crystal & symmetry & system & functional & remark & γ_surf [J/m2] \\
\hline
Co11SmTi & Imm2 & (103) surface plane & r2SCAN & - & 2.3 \\
YPd2Cu2Ag & Imm2 & (001) surface & r2SCAN & - & 1.5 \\
AsInPd5 & P4/mmm & (001) surface plane & PBEsol & - & 1.6 \\
Sr2CaP2 & Pnma & (101) surface & r2SCAN & - & 0.5 \\
Ge4Sc2Zr3 & Pnma & (011) surface plane & r2SCAN & - & 1.6 \\
Bi15InO24 & P1 & (10-1) surface plane & r2SCAN & - & 0.2 \\
BiIn2Se & I41/amd & (001) surface plane & r2SCAN+rVV10 & - & 0.4 \\
Ti5Sn4 & P63/mcm & (10-10) surface & r2SCAN & - & 1.2 \\
CeRhRu & Imma & (101) surface plane & r2SCAN & - & 1.6 \\
C2ErTa & R-3m & (10-14) surface plane & r2SCAN & - & 1.4 \\
Ag2BaS2 & P-3m1 & (10-11) surface plane & r2SCAN+rVV10 & - & 0.4 \\
GaPSZn & R3m & (01-15) surface plane & r2SCAN & may be polar & 1.0 \\
HfSc & P-6m2 & (0001) surface plane & r2SCAN & - & 1.6 \\
Al2MoO6 & P42/mnm & (110) surface plane & r2SCAN & - & 0.8 \\
Ba3NbO6 & P1 & (110) surface & r2SCAN & may be polar & 0.6 \\
silicon dibromide dichloride (SiBr2Cl2) & P21/c & (102) surface plane & r2SCAN+rVV10 & - & 0.1 \\
MnMoN2 & Pbcm & (021) surface plane & r2SCAN & perhaps lowered by a distortion & 2.2 \\
STe2Zr & P21/m & (10-3) surface plane & rev-vdW-DF2 & - & 0.3 \\
CuGa3Hf2 & Cm & (20-1) surface plane & r2SCAN & - & 1.7 \\
BLi2Pt3 & P4332 & (211) surface plane & r2SCAN & - & 1.5 \\
GaGeNi & F-43m & (110) surface plane, spin polarization neglected & r2SCAN & - & 1.2 \\
BiDySe3 & Pnma & (100) surface plane & r2SCAN+rVV10 & - & 0.4 \\
CuAu-ordered InAlAs2 & P-4m2 & (110) surface & r2SCAN+rVV10 & - & 1.1 \\
MoN2Ta & Pmmn & (001) surface plane & r2SCAN & - & 1.6 \\